First-principles data

| Compound | Space group | System | Method | Remark | Result |
|---|---|---|---|---|---|
| the gas-phase ion-pair formation e⁻ + Mo(NMe2)3 → Mo(NMe2)2⁻ + NMe2⁺ (rearranged) + e⁻ | - | - | B2GP-PLYP-D3(BJ)//ωB97X-D3(BJ) | not checked against measurements; spin-contaminated | thermochemical threshold at 0 K 8.58 eV |
| hydroxylated wurtzite ZnO(10-10), with 3.0 terminal OH, 3.0 bridging OH and 3.0 H2O per nm² | - | C atom (in C2H5S; bonded to 2 H, C and S) of reacted EtSH (split into C2H5S (on Zn) and H2O (with OH from the slab, with no bond to the surface)), coverage 0.75 per nm² | PBEsol ΔSCF on r2SCAN+rVV10 geometries | its lab check passed, but had no case like this; other products may be lower | BE(C 1s) relative to E_vac of the surface prior to adsorption (single-line experimental calibration) 289.67 eV |
| Y at the Σ13 (320)[001] symmetric tilt grain boundary in fcc Cu | - | substituting for Cu 1.7 Å from the boundary plane, one solute atom per 0.69 nm² | r2SCAN meta-GGA | this method missed its lab check | segregation energy relative to a substitutional site in bulk Cu (negative = favorable segregation) -1.37 eV |
| oxygen vacancy in amorphous indium–silicon–zinc oxide (In:Si:Zn atomic ratio 3:1:2) | - | - | HISS | a learned potential made the glass; not checked against measurements | σ(Em,min) over sites, single vacancy hop, q = +2 0.41 eV |
| fluorine-terminated m-HfO2(-111) with a F surface density of 18.3 nm⁻² | - | ligand transfer F* + SiH4 → H* + SiH3F, which hands H to a top Hf atom (originally bonded to 5 F and 3 O), 1.31 nm² slab cell | r2SCAN+rVV10 | the product has a lower form; the starting site has a lower form; the surface is metastable, as it has a lower form | H-Hf distance of the newly formed bond in the product 1.81 angstrom |
| Si(111) surface with each topmost Si atom bonded to one H atom | - | etch step (*Si)3Si(OH) + H2O(g) + NH3(g) → (*Si)2Si(OH)2 + *SiH + NH3(g) (H2O breaking the Si-Si back bond, with NH3 as the proton's relay), A_cell = 1.15 nm² | rev-vdW-DF2//r2SCAN+rVV10 | not checked against measurements | co-adsorption energy of the two reactant molecules (negative if bound) -0.97 eV; relative energy of the separated products (separated reactants = 0) -0.10 eV; reaction energy from separated reactants to adsorbed products -0.28 eV; energy required to desorb the volatile reaction product 0.19 eV |
| bare Ir(111) substrate | - | ordered monolayer of the carboxylic acid C8H8O2 (R-COOH → RCOO* + ½ H2, R = benzyl), coverage 3.93 molecules nm⁻², 2 per surface cell | r2SCAN+rVV10 on rev-vdW-DF2 geometries | this kind of calculation missed its lab check; such changes were mostly too negative | work function shift relative to the uncoated surface -1.81 eV |
| amorphous In-Ga-Zn oxide (In:Ga:Zn = 3:2:1) | - | In atom (bonded to 5 O; 3.61 Å from the defect) at an O vacancy holding two H (charge +2; as one H on metal and a hydroxyl; the missing O was bonded to 1 In, 1 Ga and 1 Zn; nearest metals Zn at 1.9 Å, Ga at 1.9 Å, In at 2.3 Å, Ga at 3.3 Å and In at 3.7 Å) | r2SCAN meta-GGA | such values missed their lab check, which had only other elements; a learned potential made the glass | ¹¹⁵In nuclear quadrupole coupling constant (C_Q) 176 MHz; quadrupole asymmetry parameter η 0.78 |
| V_O near the orthorhombic Hf0.5Zr0.5O2(100)/amorphous Al2O3 interface | - | interface 2, depth 1.9 Å into a-Al2O3, 3 aluminum neighbors | HSE06 hybrid DFT | one site in one model | total spin magnetic moment (q = 0) 0.00 μ_B; d_min(Al–Al) across the vacancy, q = 0 2.76 angstrom |
| 4H-SiC(000-1) slab whose top C atoms each carry one H, after adsorbing 6.1 HF per nm² | - | 0.98 nm² slab cell | HSE06//r2SCAN+rVV10 | a rebuilt layer, which a real surface needn't reach; on the hexagonally stacked one of this polytype's two terraces; r2SCAN+rVV10 missed its lab check on level shifts | HOMO level of the slab's upper half relative to vacuum -6.01 eV; LUMO energy of the top half of the slab with respect to the vacuum level -2.50 eV |
| amorphous multicomponent oxide with In, Ga and Zn cations in a mole ratio of 1:4:1 | - | Zn atom (bonded to 4 O at 1.88 to 2.16 Å), non-defective cell, melt-quench realization 5 | r2SCAN with semicore states | such values missed their lab check; a learned potential made the glass | ⁶⁷Zn C_Q 29.8 MHz |
| SiBr2/MoSi2(110) (tetragonal phase, Mo/Si-terminated) | - | - | r2SCAN+rVV10//rev-vdW-DF2 | the same calculation in rev-vdW-DF2 missed its lab check on binding energies; some starts fell apart, so it may be short-lived | harmonic Gibbs free energy of adsorption at 10 Pa and 200 °C -1.87 eV; harmonic Gibbs free energy of adsorption at 10 Pa and 300 °C -1.61 eV; harmonic Gibbs free energy of adsorption at 10 Pa and 400 °C -1.34 eV |
| a Ge dangling bond (backed by two Ge and one O) with Sb in place of the Ge near the interface of Al2O3 on Ge(001) | - | 0.8 Å into the Ge from interface 1, the upper (001) face of Ge against Al2O3 | HSE06 hybrid DFT | one site in one model | total spin magnetic moment (q = -2) 0.00 μ_B; d(Sb–Ge), shortest bond of the Sb atom, q = -2 2.590 angstrom; intrinsic atomic orbital (IAO) partial charge of Sb in charge state -2 0.03 e |
| monolayer WS2 capped with amorphous HfO2 | - | O atom (bonded to 3 Hf at 2.11 to 2.18 Å; 2.3 Å from the defect's centre; 6.3 Å into the amorphous HfO2 from the other interface) at an O vacancy (charge +2; 6.2 Å into the amorphous HfO2 from the interface) in a stack | HSE06 ΔSCF on HSE06+D3(BJ) geometries | atoms' shifts narrowly missed their lab check; one small model of the interface; includes a wider rearrangement of the stack | ΔEB(O 1s) referenced to the average line position inside the a-HfO2 layer without the defect -0.06 eV |
| F-doped amorphous In-Zn-O (one F_O, In:Zn = 1:5) | - | - | DD-PBE0 | a learned potential made the glass; not checked against measurements; a lower hop is often missed; one hop doesn't show how mobile it is; the sites that gave a value needn't be typical | site-to-site standard deviation of the lowest single-hop migration barrier of F in charge state +1 0.42 eV |
| hexagonal GaN | P63mc | Cr substituting for Ga at an a-type threading edge dislocation (TED), Burgers vector 1/3⟨11-20⟩, line along [0001], glide plane (1-100), core structure: 8 ring, one defect per 10.4 Å of line | dielectric-dependent r2SCAN hybrid on r2SCAN geometries | the same calculation in r2SCAN missed its lab check in Si; the clean core has a lower form, which was corrected for | defect–dislocation interaction energy at EF = Eg/2 above the VBM, attraction counted as positive, charge 0 at the core and +1 in bulk 1.02 eV |
| Pt substituted at the Ru position in non-crystalline Ru80P20 | - | average over sites | PBEsol on r2SCAN geometries | not checked against measurements; a learned potential made the glass | E_sub (vs. bulk Pt and bulk Ru) -0.17 eV |
| Ru diffusion along the coincidence interface of Cu(111) with Ta-terminated WC-type TaN(0001) | - | matched at 4:3 surface cells, rotated by 30°, TaN strained by -0.6% and -0.6% | DFT (PBEsol) | the same calculation in r2SCAN missed its lab check; an idealized interface; may depend on the cell's width | E(Ru_Cu + V_Cu pair) − E(most stable Ru state there) 0.68 eV |
| reaction Rh(C2H4)2(Cp)* + O* → Rh(cyclo[CCHCHCHCH])(C2H4)2* + OH* on Rh(100) | - | - | optB88-vdW//rev-vdW-DF2 | the same calculation in rev-vdW-DF2 missed its lab check; an adsorbate's ring lies on the surface, and has nearly left its metal | Ea relative to separately adsorbed reactants 1.12 eV |
| AlN, layered hexagonal, buckling suppressed by constraint, cation-site dopants Zn (25%) and Ge (25%) | - | fully relaxed Al24Zn12Ge12N48 supercell, one special quasi-random structure | DFT (PBEsol) | not checked against measurements | a 3.315 angstrom; lattice constant c 4.411 angstrom |
| a single Zr adatom at a close-packed step of Pt(100) | - | - | transition-state theory on RPBE with r2SCAN+rVV10's prefactor | the same calculation in r2SCAN+rVV10 missed its lab check on barriers; the adatom is metastable, as it's lower once it enters or rearranges the surface | rate constant k(25 °C) per path for terrace hops 9.6e-11 s⁻¹; rate constant k(100 °C) per path for terrace hops 3.2e-06 s⁻¹; rate constant k(250 °C) per path for terrace hops 0.46 s⁻¹; rate constant k(400 °C) per path for terrace hops 330 s⁻¹ |
| amorphous In-Ga-Zn oxide (In:Ga:Zn = 3:1:1) | - | In atom (bonded to 6 O; 3.75 Å from the defect) at an O vacancy holding two H (charge 0; as two H on metals; the missing O was bonded to 2 In and 1 Ga; nearest metals In at 1.8 Å, Ga at 2.0 Å, In at 2.9 Å, Zn at 3.1 Å and In at 3.3 Å) | r2SCAN meta-GGA | such values missed their lab check, which had only other elements; a learned potential made the glass; includes a lasting rearrangement of the glass | ¹¹⁵In nuclear quadrupole coupling constant (C_Q) 137 MHz; quadrupole asymmetry parameter η 0.20 |
| wurtzite AlN | P63mc | Ti on Al's site, charge 0, spin 1/2, about Cs symmetry, nucleus: Al with 4 N at 1.88 to 1.90 Å, 3.16 Å from the atom with the most spin, mean of 2 alike | HSE06 hybrid DFT | the isotropic part lacks core polarization | ²⁷Al isotropic hyperfine coupling constant 8.59 MHz; ²⁷Al anisotropic hyperfine constant b (A∥ = a + 2b) 0.91 MHz |
| HF2⁻ etching of the Si-H bond of the SiH2(CH3)-H cluster (model for H-rich SiC or SiCO) in water | - | extra explicit waters: 3, etchant: 1 M, mechanism: associative | ωB97M-V/SMD//B3LYP-D4 | this method missed its lab check | Gibbs free energy of the reactant complex relative to the separated reactants at 25 °C 28.0 kJ/mol; Gibbs free energy of the first transition state (Si-F bond formation) relative to the separated reactants at 25 °C 80.1 kJ/mol; Gibbs free energy of the intermediate (adduct) relative to the separated reactants at 25 °C 74.8 kJ/mol; free energy of the product complex with respect to the isolated reactants at 25 °C -58.0 kJ/mol |